DFT results

SCAN predicts that a neutral H interstitial in CaPt4Ag (F-43m) (24-atom cell, from the pure elements) (remark: doubtful: it includes the strain energy of another functional's geometry) has an energy of formation of 0.20 eV. HSE06 hybrid DFT gives a film, in (110) orientation, of Ti2WRh (≈9 Å thick, Ti → Zr substitution at the outermost Ti sites) an electron work function of 4.26 eV. MS0 gives K2NaBi (P63/mmc, hexagonal) (remark: doubtful: the gap is so narrow that the bands may be inverted) a harmonic mean of the directional hole effective masses of 0.573 mₑ. HSE12s gives the Si(i) (q = 0) defect in Ba2Pt3ZnSi4 (P-4m2, tetragonal) (30-atom supercell) a density of states within about 0.4 eV of the Fermi energy of 0.341 states/eV per atom. PET-OMAD-S (machine-learned potential) gives CsBr2 (C2/m) an E_f of -1.39 eV per atom. r2SCAN meta-GGA gives a (10-10)-oriented surface of Hf3Rh2PdAl3 (P-62m, hexagonal) (12.3 Å thick) a surface energy σ of 2.26 J/m^2. r2SCAN meta-GGA predicts that a (11-20)-oriented surface of Sr6Pt2Pd (P-31m, trigonal) (11.0 Å thick) has a surface energy σ of 0.64 J/m^2. r2SCAN meta-GGA predicts that a (11-20)-oriented surface of Au5In2Sb2 (P-3m1, trigonal) (8.2 Å thick) has a density of states within about 0.2 eV of the Fermi energy of 0.399 states/eV per atom. HSE06 hybrid DFT gives Zr2NiAsP (P63/mmc) a theoretical electronic band gap of 0.00 eV. DFT (PBEsol) predicts that the V(In) (q = 0) defect (6-fold site) in Ba3Mg2In7 (C2/m, monoclinic) (36-atom supercell, elemental reference states) has an energy of formation of 1.27 eV. r2SCAN+rVV10 gives Co3PtNi3 (P63/m, hexagonal) a volume of 11.3 Å³/atom. rVV10 gives the As(S) defect (4-fold site) in BiSbOS2 (Cmme, orthorhombic) (site fraction 1/12) (remark: doubtful) a net magnetic moment of the simulation cell (spin only) of 0.226 μB and a largest local spin magnetic moment μ_spin of 0.058 μB. HSE06 hybrid DFT gives a (11-20)-oriented surface of RbY2TlS4 (P-6m2, hexagonal) (6.0 Å thick) a surface energy σ of 0.66 J/m^2. RS-DDH gives the P(As) defect in Ag2InAsTe4 (I-4, tetragonal) (site fraction 1/4) a theoretical widest gap in the density of states around E_F of 0.882 eV and a theoretical HOMO-LUMO energy gap ΔE_HL of 0.882 eV. SevenNet-0 (machine-learned potential) predicts that Al2SiTe (I-42d, tetragonal) has a polycrystalline shear modulus in the Voigt-Reuss-Hill approximation of 15.27 GPa, a Young's modulus (Voigt–Reuss–Hill average) of 41.45 GPa, a single-crystal elastic constant C11 of 69.50 GPa, a single-crystal elastic constant C12 of 45.14 GPa, a single-crystal elastic constant C13 of 40.74 GPa and a single-crystal elastic constant C33 of 51.97 GPa. HSE06 hybrid DFT gives a (10-10)-oriented surface of Co2Pd (P-62m, hexagonal) (15.5 Å thick) (remark: doubtful: it includes the strain energy of another functional's geometry) a surface energy σ of 1.14 J/m^2.